Calculated properties

Calculations on a pair of carbon interstitials in cubic Cu (Fm-3m) (108-site cell, pair separation 2.83 Å, 2 common host neighbours, 6 Cu neighbours for each C) with RPBE on rescaled r2SCAN geometries (remark: not checked against measurements) yield an E_bind (> 0 attractive, < 0 repulsive) of -0.308 eV.
Calculations on the gas-phase dissociation MoH2F2 → MoHF2 + H with r2SCAN-D4//ωB97X-D3(BJ) (remark: not checked against measurements; a ground state's spin is unsure) yield a bond strength (BDE, 0 K) of 2.65 eV.
Calculations on aqueous Si–N hydrolysis (cluster: Si(NH2)3-N(CH3)SiH3, model for: SiCN, reagent: H2O, assisting species: H3PO4) (associative pathway, 3 additional explicit waters, etchant concentration 1 mol/L) with ωB97M-V/SMD//B3LYP-D4 (remark: this method missed its lab check; the change with temperature is unreliable; probably overstates the barrier, as another protonated group would leave first; rough, as its top isn't a saddle; B3LYP-D4 and ωB97M-V disagree, so the saddle may be misplaced; ωB97M-V's Si-N barriers are far below those from measured etch rates) yield an activation free energy at 80 °C (largest rise from the reactants or any earlier minimum) of 80.9 kJ mol⁻¹, a log10 of the pseudo-first-order Eyring rate constant per bond in s⁻¹ at 80 °C and 1 mol/L etchant of 0.9, an activation free energy at 160 °C (largest rise from the reactants or any earlier minimum) of 82.4 kJ mol⁻¹ and a log10 of the pseudo-first-order Eyring rate constant per bond in s⁻¹ at 160 °C and 1 mol/L etchant of 3.0.
Calculations on a Ga atom (with a share of the trapped electrons; neighbours O at 1.86, 1.86 and 1.94 Å; nearest metal Ga at 2.46 Å; 3.51 Å from the defect) at an O vacancy holding one H (charge -1; as H on metal; the missing O was bonded to 2 In and 2 Zn; nearest metals In at 2.0 Å, Zn at 2.0 Å, In at 2.5 Å, Zn at 2.8 Å and Ga at 3.6 Å) in amorphous InGaZnO4 (a-InGaZnO4) with r²SCAN (remark: a learned potential made the glass; it may ionize in a larger cell; metals trap two of the electrons, and in HSE06 such forms are almost never as stable as charge +1) yield a change in atomic-sphere s occupancy Δn_s (same atom, with the defect minus without) of 0.09.
Calculations on the gas-phase reaction Hf(N(CH3)2)4 + cyclo[CH2SiH2CH2SiH2] → Hf(CH2SiH2CH2SiH2N(CH3)2)(N(CH3)2)3 (second reactant: a molecular model of a carbosilane ring of two Si; surface modeled: a low-k organosilicate) with ωB97X-D3(BJ) (remark: the new group bends back onto the metal, which a surface may not allow) yield a charge on the hafnium centre in the product by Hirshfeld partitioning of 0.65 e and a Hirshfeld (stockholder) charge on the silicon atom at the site of reaction in the product of 0.37 e.
Calculations on P on Ge's site next to interstitial H in diamond-cubic Ge (Fd-3m) (at the measured lattice, charge 0) with r²SCAN (remark: such values missed their lab check; one k-point can split like atoms by about 0.3 eV) yield a Ge 2p E_B(defective) − E_B(pristine) in the initial-state picture for an atom 6.2 Å from the defect centre of -0.12 eV.
Calculations on the elementary step CC(C)NH2* + * → CCNH2* + C* on Co(0001) with RPBE//rev-vdW-DF2 (remark: not checked against measurements) yield a ΔE_rxn (species adsorbed separately) of 0.52 eV.
Calculations on the reaction Ta(NtBu)(NMe2)3 → C10H26N4Ta* + H* (by C-H scission; Ta(NtBu)(NMe2)3 = (tert-butylimido)tris(dimethylamido)tantalum) on clean Mo(110) surface (1.12 nm² supercell, gas pressure 10 Pa) with transition-state theory on optB88-vdW//r2SCAN+rVV10 (remark: r2SCAN+rVV10 missed its lab check on sticking probabilities; crowded by its periodic images; with estimated vibrations) yield a base-10 logarithm of the per-site net rate in s⁻¹ at 150 °C, assuming no competing reactions of 3.8, a base-10 logarithm of the per-site net rate in s⁻¹ at 250 °C, assuming no competing reactions of 4.1, a base-10 logarithm of the per-site net rate in s⁻¹ at 350 °C, assuming no competing reactions of 4.0 and a base-10 logarithm of the per-site net rate in s⁻¹ at 450 °C, assuming no competing reactions of 4.0.